r²SCAN with HSE06 band edges gives a rubidium vacancy defect (Vac_Rb) in NASICON-type rubidium zirconium phosphate (in the growth that favours it most) (remark: further charges may be stable) a formation energy ΔE_f with the Fermi level at the center of the bandgap of -0.55 eV. r²SCAN with HSE06 band edges predicts that an antimony vacancy defect (Vac_Sb) in Sr3Al3Ge2SbO14 (P321) (in the growth that favours it most) (remark: further charges may be stable) has a formation energy ΔE_f with the Fermi level at the center of the bandgap of 6.86 eV. r²SCAN with HSE06 band edges predicts that a fluorine substitutional on sulfur (F_S) in ordered AgAlSe0.5S1.5 (C2) (site 4c at 0.25 0.27 0.7, in the growth that favours it most) has a formation energy ΔE_f with the Fermi level at the center of the bandgap of 1.54 eV. r²SCAN+rVV10 with HSE06 band edges predicts that a sulfur vacancy defect (Vac_S) in HgCd2S3 (Cmc21) (site 4a at 0 0.17 0.62, in the growth that favours it most) (remark: further charges may be stable) has a formation energy ΔE_f with the Fermi level at the center of the bandgap of 1.32 eV. r²SCAN with HSE06 band edges predicts that Al on Mg's site in Mg2InPN4 (Pmn21) (in equilibrium with the phases into which the crystal would decompose) has a formation energy ΔE_f with the Fermi level at the center of the bandgap of -0.41 eV. r²SCAN with HSE06 band edges predicts that a rubidium-on-thorium antisite (Rb_Th) in Rb4ThMo4O16 (C2/c) (in the growth that favours it most) has a formation energy ΔE_f with the Fermi level at the center of the bandgap of 3.34 eV. r²SCAN+rVV10 with HSE06 band edges gives a fluorine substitutional on tellurium (F_Te) in ordered ZnTe0.8S0.2 (Imm2) (site 4d at 0 0.3 0.29, in the growth that favours it most) a formation energy ΔE_f with the Fermi level at the center of the bandgap of 1.68 eV. r²SCAN+rVV10 with HSE06 band edges predicts that a bromine substitutional on tellurium (Br_Te) in InGeTe3 (R-3) (in the growth that favours it most) has a formation energy ΔE_f with the Fermi level at the center of the bandgap of 0.36 eV. r²SCAN+rVV10 with HSE06 band edges predicts that the silicon self-interstitial (Si_i) in Cu2SiTe3 (Cc) (in the growth that favours it most) has a formation energy ΔE_f with the Fermi level at the center of the bandgap of 2.43 eV. r²SCAN+rVV10 with HSE06 band edges gives F on Se's site in Ag3NbSe2S2 (Cmm2) (in the growth that favours it most) a formation energy ΔE_f with the Fermi level at the center of the bandgap of 2.37 eV. r²SCAN with HSE06 band edges predicts that a nitrogen substitutional on oxygen (N_O) in orthorhombic-I zirconia (Pbca) (site 8c at 0.0 0.02 0.74, in the growth that favours it most) (remark: further charges may be stable) has a formation energy ΔE_f with the Fermi level at the center of the bandgap of 1.38 eV. r²SCAN with HSE06 band edges predicts that an indium substitutional on silicon (In_Si) in BaRh2Si9 (C2/c) (site 8f at 0.0 0.34 0.52, in the growth that favours it most) has a formation energy ΔE_f with the Fermi level at the center of the bandgap of 1.53 eV. r²SCAN with HSE06 band edges predicts that a gallium-on-scandium antisite (Ga_Sc) in MgScGaO4 (Imma) (in the growth that favours it most) has a formation energy ΔE_f with the Fermi level at the center of the bandgap of -0.10 eV. r²SCAN+rVV10 with HSE06 band edges predicts that a lithium substitutional on cadmium (Li_Cd) in ordered CdTe0.25Se0.75 (P-43m) (in the growth that favours it most) (remark: further charges may be stable) has a formation energy ΔE_f with the Fermi level at the center of the bandgap of 0.54 eV. r²SCAN+rVV10 with HSE06 band edges predicts that F on O's site in C12H16CaK2N12O16 (C2/m) (site 4i at 0.11 0 0.33, in equilibrium with the phases into which the crystal would decompose) has a formation energy ΔE_f with the Fermi level at the center of the bandgap of 0.52 eV. r²SCAN with HSE06 band edges gives Sn on Te's site in TeO2 (Fdd2) (in the growth that favours it most) (remark: further charges may be stable) a formation energy ΔE_f with the Fermi level at the center of the bandgap of 2.48 eV. r²SCAN with HSE06 band edges predicts that a fluorine substitutional on oxygen (F_O) in kieserite (MgSO4·H2O) (site 4e at 0 0.88 0.25, in the growth that favours it most) has a formation energy ΔE_f with the Fermi level at the center of the bandgap of 1.88 eV. r²SCAN with HSE06 band edges predicts that a fluorine substitutional on oxygen (F_O) in ordered PbZr0.75Ti0.25O3 (P1) (site 1a at 0.5 0.91 0.01, in the growth that favours it most) (remark: further charges may be stable) has a formation energy ΔE_f with the Fermi level at the center of the bandgap of -0.14 eV. r²SCAN with HSE06 band edges gives a strontium-on-rhodium antisite (Sr_Rh) in Sr4RhTaO8 (Cmmm) (in the growth that favours it most) (remark: further charges may be stable) a formation energy ΔE_f with the Fermi level at the center of the bandgap of 2.04 eV. r²SCAN with HSE06 band edges gives a carbon substitutional on oxygen (C_O) in beta-barium orthotitanate (site 4e at 0.14 0.68 0.64, in the growth that favours it most) (remark: further charges may be stable) a formation energy ΔE_f with the Fermi level at the center of the bandgap of 3.52 eV. r²SCAN with HSE06 band edges gives a fluorine substitutional on oxygen (F_O) in ordered Mg0.125Cd0.875O (P3m1) (site 1b at 1/3 2/3 0.89, in the growth that favours it most) (remark: Its formation energy is below zero at every Fermi level, so either the crystal takes up this defect in bulk, or a competing phase that would limit it isn't listed) a formation energy ΔE_f with the Fermi level at the center of the bandgap of -0.97 eV. r²SCAN with HSE06 band edges predicts that the hydrogen interstitial (H_i) in SrMgSbF (P4/nmm) (in the growth that favours it most) has a formation energy ΔE_f with the Fermi level at the center of the bandgap of 1.54 eV. r²SCAN+rVV10 with HSE06 band edges gives a germanium substitutional on arsenic (Ge_As) in SbAsSe3 (Pnma) (in the growth that favours it most) a formation energy ΔE_f with the Fermi level at the center of the bandgap of 0.45 eV. r²SCAN with HSE06 band edges gives a lithium substitutional on zinc (Li_Zn) in 8H-zinc sulfide (site 2b at 1/3 2/3 0.12, in the growth that favours it most) (remark: further charges may be stable) a formation energy ΔE_f with the Fermi level at the center of the bandgap of -0.16 eV.